First-principles data

| Crystal | Space group | Case | Theory | Result |
|---|---|---|---|---|
| monoclinic V₂CrTe₆ | C2/m | - | PBEsol+DMFT | largest screened d-shell local moment in the paramagnetic phase 3.110 Bohr magnetons; maximum instantaneous local moment of a d shell 3.383 Bohr magnetons |
| tetragonal TiPd₅Si | P4/mmm | - | PBEsol+DMFT | largest screened d-shell local moment in the paramagnetic phase 0.298 Bohr magnetons; maximum instantaneous local moment of a d shell 1.599 Bohr magnetons; quasi-particle mass in units of the bare band mass 1.260 |
| HfTiGa4Al6 | I-42m | - | PBEsol+DMFT | largest screened d-shell local moment in the paramagnetic phase 0.101 Bohr magnetons; maximum instantaneous local moment of a d shell 1.654 Bohr magnetons; quasi-particle mass in units of the bare band mass 1.042 |
| L12 TiIr₃ | Pm3̄m | at 2 gigapascals | PBEsol+DMFT | largest screened d-shell local moment in the paramagnetic phase 0.039 Bohr magnetons; maximum instantaneous local moment of a d shell 1.566 Bohr magnetons; quasi-particle mass in units of the bare band mass 1.015 |
| tetragonal CrPt₅ | P4/mmm | - | PBEsol+DMFT | largest screened d-shell local moment in the paramagnetic phase 1.168 Bohr magnetons; maximum instantaneous local moment of a d shell 2.385 Bohr magnetons; quasi-particle mass in units of the bare band mass 1.401 |
| orthorhombic Zr₂NbCo₂ | Immm | - | PBEsol+DMFT | largest screened d-shell local moment in the paramagnetic phase 0.074 Bohr magnetons; maximum instantaneous local moment of a d shell 1.742 Bohr magnetons; quasi-particle mass in units of the bare band mass 1.128 |
| cubic SrCu₃Ge₄O₁₂ | Im3̄ | biaxially strained by +2% in the (001) plane, cell otherwise fixed | PBEsol+DMFT | largest screened d-shell local moment in the paramagnetic phase 0.900 Bohr magnetons; maximum instantaneous local moment of a d shell 0.958 Bohr magnetons |
| CaCuO2 | Cmmm | -3% biaxial strain in the (010) plane | PBEsol+DMFT | largest screened d-shell local moment in the paramagnetic phase 0.768 Bohr magnetons; maximum instantaneous local moment of a d shell 0.911 Bohr magnetons |
| orthorhombic Ni₅Ag₃ | Fmmm | -1.2% axial strain in the [100] direction | PBEsol+DMFT | largest screened d-shell local moment in the paramagnetic phase 0.458 Bohr magnetons; maximum instantaneous local moment of a d shell 1.022 Bohr magnetons; quasi-particle mass in units of the bare band mass 3.053 |
| cubic Co₈TiMn₃Ga₄ | Pm3̄m | - | PBEsol+DMFT | largest screened d-shell local moment in the paramagnetic phase 3.295 Bohr magnetons; maximum instantaneous local moment of a d shell 3.505 Bohr magnetons |
| monoclinic PdTeI₂ | P2₁/m | - | PBEsol+DMFT | largest screened d-shell local moment in the paramagnetic phase 0.000 Bohr magnetons; maximum instantaneous local moment of a d shell 0.713 Bohr magnetons; quasi-particle mass in units of the bare band mass 1.012 |
| WMo5 | P-3m1 | - | PBEsol+DMFT | largest screened d-shell local moment in the paramagnetic phase 0.055 Bohr magnetons; maximum instantaneous local moment of a d shell 1.747 Bohr magnetons; quasi-particle mass in units of the bare band mass 1.084 |